Calculated properties

* TaSiAs in P4/nmm, tetragonal, DFT-r2SCAN optimised crystal structure: GGA-PBEsol G/A (ballistic) across (001) 0.244 ×10¹⁵ S/m², G/A (ballistic) across (100) 0.221 ×10¹⁵ S/m², G/A (ballistic) across (110) 0.218 ×10¹⁵ S/m², G/A (ballistic) across (101) 0.243 ×10¹⁵ S/m², G/A (ballistic) across (111) 0.235 ×10¹⁵ S/m²
* substrate-free Hf0.5Zr0.5O2 film 6 cation layers thick, cut parallel to the (001) plane of the monoclinic P21/c crystal, 2 H2O adsorbed on each side of the slab per 27 Å² cell, alternating Hf and Zr cation planes: one-shot HSE06 on r2SCAN+rVV10 orbitals and geometries (remark: the same calculation in r2SCAN+rVV10 missed its lab check) surface energy σ (mean of both faces, relative to the crystal and free H2O at 0 K) 0.0 J m-2, ΔE per adsorbed H2O with respect to the clean film (negative when adsorption is favored) -1.256 eV
* aqueous cleavage of the Sn-O bond of Sn(OH)3-OZn(OH)(H2O)2 (a cluster model of an oxide of In, Ga, Zn or Sn, such as IGZO or ITO) by HF, 1 M etchant, 3 more waters treated explicitly, bond from the metal to the incoming group forms first: LC-ωPBE-D3(BJ)/SMD//B3LYP-D4 (remark: this method missed its lab check; the metal has fewer neighbors than in many solids, so may react far more easily than its film; the metal may hold too few waters; ωB97M-V's barriers on metals are below measured ones; forms with a further bridge, which can be much lower, were left out) Gibbs energy of activation at 25 °C taken as the largest increase from the reactants or any preceding minimum 56.4 kJ/mol, log₁₀(k_TST/s⁻¹) per bond (25 °C, [etchant] = 1 M) 2.9
* tetragonal (P42/nmc) ZrO2 with Ge on 6.25% of the cation sites, stress-free, one quasi-random Zr30Ge2O64 cell: LDA (remark: not checked against measurements) short lattice constant of the pseudocubic cell 5.019 Å, second-longest pseudocubic lattice parameter 5.041 Å, length of the longest pseudocubic cell edge 5.093 Å
* methylated a-SiO2 slab modeling SiOCH, bearing 2.8 Si-CH3 groups and 1.4 OH groups per nm², reaction Ru(chd)(CO)3 → Ru(chd)(CO)2* + CO (Ru(chd)(CO)3 = tricarbonyl(1,3-cyclohexadiene)ruthenium) at a full inhibitor layer of acetic acid (bound by AcOH + OH* → C2H3O2* + H2O; 0.7 per nm²), 10 Pa gas pressure, 1.45 nm² cell: transition-state theory on rev-vdW-DF2//r2SCAN+rVV10 (remark: not checked against measurements; an unconfirmed saddle; one patch of a glass that a learned potential made; the slab may have a lower form; with estimated vibrations) log10 of the site-normalized net reaction rate in s⁻¹ at 150 °C, with competing channels neglected -13.4, log10 of the site-normalized net reaction rate in s⁻¹ at 250 °C, with competing channels neglected -10.9, log10 of the site-normalized net reaction rate in s⁻¹ at 350 °C, with competing channels neglected -9.2
* elementary step *Zn(C2H5)2 + *MoF5 → *Zn(C2H5)2F + *MoF4 on the Mo(110) surface: optB88-vdW//rev-vdW-DF2 (remark: the same calculation in rev-vdW-DF2 missed its lab check; no saddle, as the path falls straight to the products; the top lies below the separated reactants or products) top of the proposed energy profile, referenced to the individually adsorbed reactants -0.09 eV
* oxygen vacancy near the a-La2O3/a-SiO2 interface, 3.1 Å into the amorphous La2O3 from interface 1, total charge +1, reaction: H in the O vacancy → the vacancy + H on a nearby anion: r2SCAN + transition-state theory with a kT/h prefactor (remark: one path at one site in one model; a lower spin state wasn't relaxed; not checked against measurements) log10(k_forward [s⁻¹]), ZPE included, at 125 °C -20.2, log10(k_forward [s⁻¹]), ZPE included, at 400 °C -6.5
* amorphous Al2O3 surface with an OH density of 7.2 nm⁻², reaction [C2H5O]* + Mo(CO)6 → [C2H5O]Mo(CO)5* + CO at a full inhibitor layer of ethanol (bound by EtOH + OH* → C2H5O* + H2O; 5.4 per nm²), 10 Pa gas pressure, 1.11 nm² cell: transition-state theory on HSE06-D3(BJ)//r2SCAN+rVV10 (remark: not checked against measurements; one patch of a glass that a learned potential made; the slab has a lower form; with estimated vibrations) log10 of the site-normalized net reaction rate in s⁻¹ at 150 °C, with competing channels neglected -15.9, log10 of the site-normalized net reaction rate in s⁻¹ at 250 °C, with competing channels neglected -12.9, log10 of the site-normalized net reaction rate in s⁻¹ at 350 °C, with competing channels neglected -10.8
* hydroxylated monoclinic HfO2(-111) surface (2.3 terminal OH/nm², 2.3 bridging OH/nm²), O atom (bonded to Mo) of intact adsorbed MoO2Cl2, surface coverage 0.76 nm⁻²: HSE06 ΔSCF on r2SCAN+rVV10 geometries (remark: not checked against measurements) chemical shift ΔEb of the oxygen 1s binding energy relative to oxygen bonded to molybdenum in MoO2Cl2 vapour -2.37 eV
* [SbCl5]²⁻ dianion in the aqueous phase, square pyramidal, singlet: B3LYP-D4/C-PCM with no outer waters shortest Sb–Cl bond length 2.462 Å, largest antimony–chlorine bond distance 2.688 Å
* hydroxylated (001) face of anatase-phase TiO2 bearing 4.7 terminal OH groups per square nanometer, C atom (in C6H19N2Si, which has no bond to the surface; bonded to 3 H and N; C-N 1.49 Å; one of 3 alike) of reacted SiMe2(NMe2)2 (turned into C6H19N2Si (with H from the slab, with no bond to the surface)), surface coverage 0.78 nm⁻²: PBEsol ΔSCF on r2SCAN+rVV10 geometries (remark: its lab check passed, but had no case like this; the real surface's full reconstruction is left out; other products may be lower) C 1s XPS binding energy referred to the vacuum level of the surface before adsorption and calibrated to a single measured peak 291.87 eV
* otherwise H-passivated Si(001)-(2×1) surface, band of the symmetric stretch of H bonded to B and Si (mixed with the antisymmetric stretch of H bonded to B and Si; one mode per cell) at the reacting site after the step B2H6(g) → BH3* + BH3(g) (at the two atoms of one dimer (bare Si and bare Ge)), A_cell = 2.4 nm²: r2SCAN+rVV10 (remark: not checked against measurements; this method's intensities are noisy on Si and Ge, and weak ones by twofold or more; the product may have lower forms) infrared band strength per cell for out-of-plane polarisation 9.8 km/mol